- Si<sub>6</sub>GeCSn<sub>4</sub> (space group #5): DFT (LDA) (remark: doubtful: it includes the strain energy of another functional's geometry) energy of mixing from Si3GeSn2 and Si3CSn2 in the Imm2 structure -28.77 meV/atom
- Ba<sub>2</sub>AuCu (space group #123): DFT-PBEsol phonon-limited resistivity at 300 K 28.4 μΩ cm
- K<sub>2</sub>Ag<sub>2</sub>ThS<sub>4</sub> (space group #12), -0.8% uniaxial strain along [100]: TASK theoretical band gap 2.71 eV
- Mg<sub>6</sub>Ga<sub>3</sub>Si<sub>2</sub>Ge (space group #5), -2.4% biaxial strain in the (001) plane: hybrid DFT (HSE06) theoretical band gap 0.00 eV
- La<sub>3</sub>MgN (space group #123), on the lattice of La3ZnN: TM density of states within about 0.2 eV of the Fermi level 0.802 states/eV per atom
- ZrS<sub>2</sub> (space group #166), at 0.5 GPa: r2SCAN+D3(BJ) volume 22.9 Å³/atom
- ZnSc2In (space group Cmcm): optB88-vdW energy of formation -0.42 eV/atom
- Mg<sub>3</sub>HgS<sub>3</sub>Te (space group #25): hybrid DFT (HSE06) theoretical band gap 1.55 eV